Simulation summary

With r2SCAN+U, we obtain for the neutral point defect V_O in MnSeO4 (space group Pnma, orthorhombic) (8d (0.13, 0.05, 0.34), O-rich chemical potentials) a ΔM_net of 0.0 μ_B.